DFT results

Calculations on the (110) facet of cubic CuBC4N4 [P-43m, No. 215] with r2SCAN yield an IP of 7.28 eV.
With r2SCAN, we obtain for the (010) facet of monoclinic CdGeO3 [C2/c, No. 15] an IP of 7.10 eV.
With r2SCAN, we obtain for the (102) surface of Zn3BeS4 [I-42m] an IP of 6.44 eV.
With r2SCAN, we obtain for the (0001) surface of Ca2Pt3O8 [R-3m] an IP of 3.04 eV.
With r2SCAN, we obtain for the (010) facet of wurtz-kesterite Li2ZnSnS4 an IP of 6.50 eV.
Calculations on the (100) facet of tetragonal Zn5In2S8 [I-4m2, No. 119] with r2SCAN yield an IP of 6.19 eV.
With r2SCAN, we obtain for the (10-12) facet of hexagonal BaAgAs [P63/mmc, No. 194] an IP of 3.18 eV.
With r2SCAN, we obtain for the (010) surface of CdInON [Pca21] an IP of 5.22 eV.
Calculations on the (010) surface of α-Sr2V2O7 [P-1] with r2SCAN yield an IP of 7.40 eV.
Calculations on the (010) surface of CsAlSe2 [C2/c] with r2SCAN+rVV10 yield an IP of 4.63 eV.
With r2SCAN, we obtain for the (11-20) facet of hexagonal Zn2Sn3O8 [P63mc, No. 186] an IP of 7.00 eV.
With r2SCAN, we obtain for the (110) surface of NaAg7Cr8Hf8S32 [Fmm2] an IP of 5.58 eV.
Calculations on the (100) facet of monoclinic Y(SeH)2Br [P21/m, No. 11] with r2SCAN yield an IP of 5.66 eV.
Calculations on the (20-21) facet of trigonal ordered Ge0.75Si0.25O2 [P3221, No. 154] with r2SCAN yield an IP of 7.75 eV.
With r2SCAN, we obtain for the (100) facet of cubic KPaO3 [Pm-3m, No. 221] an IP of 4.49 eV.
With r2SCAN+rVV10, we obtain for the (100) facet of zircon-type HfSiO4 an IP of 7.81 eV.
With r2SCAN, we obtain for the (01-12) facet of 3R-AgInO2 an IP of 5.49 eV.
With r2SCAN+rVV10, we obtain for the (100) facet of monoclinic YCuTe2 [P2/m, No. 10] an IP of 5.03 eV.
Calculations on the (100) facet of orthorhombic TlO(OH) [Pnma, No. 62] with r2SCAN yield an IP of 7.11 eV.
With r2SCAN, we obtain for the (100) facet of orthorhombic Sr2Bi2S5 [Pnma, No. 62] an IP of 5.76 eV.
Calculations on the (010) facet of orthorhombic Na3AlAs2 [Ibam, No. 72] with r2SCAN yield an IP of 2.85 eV.
With r2SCAN+rVV10, we obtain for the (100) facet of monoclinic Cu2HgSiTe2Se2 [C2, No. 5] an IP of 4.84 eV.
Calculations on the (110) surface of RbYP2O7 [P21/c] with r2SCAN yield an IP of 6.39 eV.
With r2SCAN+rVV10, we obtain for the (112) facet of tetragonal ordered CaSe0.5S0.5 [P-4m2, No. 115] an IP of 5.25 eV.
With r2SCAN+rVV10, we obtain for the (20-25) facet of rhombohedral Na2Pb3Br8 [R-3m, No. 166] an IP of 6.36 eV.
Calculations on the (001) facet of orthorhombic BaSi2 with r2SCAN yield an IP of 3.27 eV.
With r2SCAN, we obtain for the (102) facet of orthorhombic GaAlAsP [I212121, No. 24] an IP of 5.59 eV.
With r2SCAN, we obtain for the (100) facet of tetragonal CaCu2O2 [I41/amd, No. 141] an IP of 3.97 eV.
With r2SCAN, we obtain for the (10-10) surface of BaSi3O4 [P-62c] an IP of 2.11 eV.
With r2SCAN, we obtain for the (11-20) facet of rhombohedral Ba3Cr2S6 [R-3c, No. 167] an IP of 3.35 eV.
Calculations on the (11-20) facet of rhombohedral ordered MgSe0.75S0.25 [R3m, No. 160] with r2SCAN+rVV10 yield an IP of 6.39 eV.
With r2SCAN, we obtain for the (110) facet of tetragonal AgAlSnS4 [P4322, No. 95] an IP of 5.76 eV.